First-principles data

evGW0@PBEsol run on CaGeSe2 (Pm) finished: computed VBM–CBM gap = 1.04 eV
DFT (LDA) run on AgIn2PS2 (I-4m2) (remark: without LO-TO splitting) finished: top zone-centre optical mode = 334 cm-1
DFT-PBEsol run on Zr2InC (R3m), on the lattice of Nb2InC finished: intrinsic resistivity at 300 K = 13.5 μΩ cm
DFT-r2SCAN run on Cd4Pb2Se5Te (P3m1), at 0.5 gigapascals finished: computed VBM–CBM gap = 0.61 eV
DFT-HSE06 run on Hf2RuSi2 (Immm) finished: mean atomic volume = 16.2 Å³ per atom
r²SCAN+D3(BJ) run on TiP2O6F2 (P-3m1) finished: heat of formation = -2.80 eV/atom
AM05 run on Nb3HfCN3 (P4mm) (remark: doubtful: it includes the strain energy of another functional's geometry) finished: heat of formation = -1.14 eV/atom
DFT-PBEsol run on V2CN (Amm2) finished: mean atomic volume = 9.3 Å³ per atom
DFT-HSE06 run on BaCu2O2 (I41/amd), +4.5% [100]/[001] shear strain finished: computed lowest direct bandgap = 2.582 eV, strain energy E_s = 2.301 meV atom⁻¹, shear stress σ_s = 0.996 GPa
PET-MAD-S 1.6 (machine-learned potential) run on In4GaNSb4 (R3m) finished: heat of formation = 0.01 eV/atom
DFT-r2SCAN run on Pb3Sn2S3Se2 (R3m) (remark: without LO-TO splitting) finished: top zone-centre optical mode = 229 cm-1
DFT-PBEsol run on NbAuAl2 (P4/mmm), (100) in-plane biaxial strain of -2% finished: mean density of states in a window of roughly ±0.2 eV centred on E_F = 0.384 states/eV per atom, ⟨v_F⟩ = 4.572 10⁵ m/s, strain energy E_s = 9.366 meV atom⁻¹, average in-plane stress (σ_xx + σ_yy)/2 (tensile > 0) = -4.688 GPa